First-principles data

compound, symmetry, case, functional, remark, result, lab value
Sn2Si3CGe4(010) slab, "Imm2, no. 44", thickness t = 7.9 Å, r²SCAN, -, WF 4.85 eV, -
Al2CuRu(110) slab, "P4/mmm, no. 123", thickness t = 8.7 Å, GGA-PBE, -, theoretical bandgap 0.00 eV, -
TaVO4(100) slab, "Cmmm, no. 65", thickness t = 13.1 Å, PET-OMat-S (machine-learned potential), -, surface energy 1.35 J m-2, -
alpha-Fe, -, -, GGA-PBE, -, cell parameter a 2.831 angstrom; mass density 8.175 g/cc; nearest-neighbor distance averaged over all atoms 2.452 angstrom; minimum atomic pair distance r_min 2.452 angstrom, "a = 2.866 Å (bcc, ferrite phase in carbon steel), density = 7.9 g/cm³ (α bcc)"
Sn2Sc, "I41/amd, no. 141", -, LDA, -, average DOS within approximately ±0.4 eV of the Fermi level 0.506 states/eV per atom, -
ordered Sn0.125Si0.375Ge0.5, "P3m1, no. 156", "Al dopant on a Sn site, site fraction 1/4", GFN1-xTB (tight binding), -, average DOS within approximately ±0.4 eV of the Fermi level 0.130 states/eV per atom, -
AgGa3Mg8Li4, "Pm-3m, no. 221", -, PET-MAD-S 1.6 (machine-learned potential), -, S-wave velocity of the polycrystalline material 3.263 km s⁻¹; θD from the mean sound velocity 408.9 K, -
MoTaCN(11-20) slab, "P3m1, no. 156", thickness t = 5.9 Å, r²SCAN, -, surface energy 2.57 J m-2, -
cubic AlN(110) slab, "F-43m, no. 216", thickness t = 9.3 Å, RPBE, -, electron affinity (EA) 2.78 eV, "AlN (phase not stated): electron affinity = 1.9 eV (clean surface, approximate)"
Bi2Te3, -, 2D slab, GGA-PBE, -, cell parameter a 4.419 angstrom; thickness between the outermost atoms 7.569 angstrom, -
β-InSe, -, "2D slab, 2-layer", LDA, -, electron band mass 0.14 m_e, -
ordered Zr0.5Ti0.5Si, -, "(100)-cut slab, ~10 Å thick, indexed on the ordered crystal's axes, outermost Zr replaced by Nb", r²SCAN, -, average DOS within approximately ±0.2 eV of the Fermi level 0.518 states/eV per atom, -
BiSb3Se2Te4, "Cm, no. 8", -, GGA-PBE, -, cell parameter a 20.99 angstrom; length of lattice vector b 4.272 angstrom; c lattice constant 7.406 angstrom; mass density 6.259 g/cc; nearest-neighbor distance averaged over all atoms 2.979 angstrom; cell angle beta (conventional cell) 96.92 °, -
IrPt4, I4/m, "Ga substituting for Pt, 4.17% Ga", GGA-PBE, -, cell parameter a 6.238 angstrom; c lattice constant 3.943 angstrom; mean distance between the dopant and its 12 nearest neighbours 2.765 angstrom; lattice volume change on a per-atom basis -0.215 %, -
CsI(110) slab, "Fm-3m, no. 225", thickness t = 13.5 Å, PBE+D3(BJ), -, ionization potential (IP) 5.11 eV, CsI (Pm-3m): ionisation energy = 6.4 eV (photoemission threshold)
NiSi, -, "(100) film, about 8 Å thick", LDA, -, WF 5.05 eV, -
GaP, -, "(10-10)-cut slab, approx. thickness 10 Å, As instead of the outermost P", AM05, -, theoretical bandgap 1.00 eV, -
YInAl2O6, Imm2, -, WC, -, theoretical bandgap 2.22 eV, -
MoTi2Si6, "C222, no. 21", -, r²SCAN, -, cell parameter a 4.684 angstrom; length of lattice vector b 8.121 angstrom; c lattice constant 6.485 angstrom, -
nickeline (NiAs), -, "(11-20) facet, thickness t = 3.6 Å", GGA-PBE, -, nearest-neighbor distance averaged over all atoms 2.330 angstrom; slab thickness between the outermost nuclei 2.315 angstrom; minimum atomic pair distance r_min 2.330 angstrom, -
AlGaTi, "I-4m2, no. 119", -, LDA, -, average DOS within approximately ±0.4 eV of the Fermi level 0.449 states/eV per atom, -
InGaAlP3, P3m1, -, GGA-PBEsol, -, volume per atom 21.9 Å^3/atom, -
WMo3S8, Pmm2, "Bi substituting for Mo (site 2 of 3), 1 in 6", PBE+D3(BJ), -, cell parameter a 3.254 angstrom; length of lattice vector b 11.90 angstrom; c lattice constant 5.637 angstrom; mean distance between the dopant and its 6 nearest neighbours 2.618 angstrom; lattice volume change on a per-atom basis 5.150 %, -
ordered InP0.25As0.75, "Pmm2, no. 25", "Te dopant on an As site (site 1 of 2), site fraction 1/12", revPBE, doubtful: it includes the strain energy of another functional's geometry, substitution energy 0.40 eV, -
MnP-type PtSi(010) slab, -, thickness t = 7.2 Å, GGA-PBEsol, -, WF 4.95 eV, PtSi (Pnma): work function = 4.97 eV
TlBi, F-43m, "(110) surface, 5.0 Å film", GGA-PBE, -, nearest-neighbor distance averaged over all atoms 2.998 angstrom; slab thickness between the outermost nuclei 3.170 angstrom; minimum atomic pair distance r_min 2.998 angstrom, -
Zn3Cd2S4Te, Imm2, -, Stillinger-Weber (force field), -, Hill shear modulus 28.81 GPa; Hill-averaged Young's modulus 76.73 GPa; max. Γ phonon freq. (computed cell) 443.8 cm-1; excess enthalpy over a mechanical mixture of I-4m2 Zn5S4Te and I-4m2 Cd5S4Te 11.87 meV atom⁻¹, -
fcc In, -, "substitutional Cd, site fraction 1/27", GGA-PBEsol, -, substitution energy 0.15 eV, -
Li4NCl(11-20) slab, "R-3m, no. 166", thickness t = 3.6 Å, LDA, -, electron affinity (EA) 2.16 eV, -
InGaO3(10-11) slab, "R-3, no. 148", thickness t = 8.6 Å, MACE-MPA-0+D3(BJ) (machine-learned potential), -, surface energy 1.84 J m-2, -
GaAlIn3As5(010) slab, "Cm, no. 8", thickness t = 6.3 Å, PBE0@PBE, -, theoretical bandgap 1.51 eV, -
r-BN, R3m, -, LDA, doubtful: it includes the strain energy of another functional's geometry, E_form -1.71 eV/atom, "formation enthalpy = -247.6 kJ/mol (r-BN (rhombohedral), 298 K, derived from measured w-BN to r-BN transformation enthalpy, transformation enthalpy calorimetry)"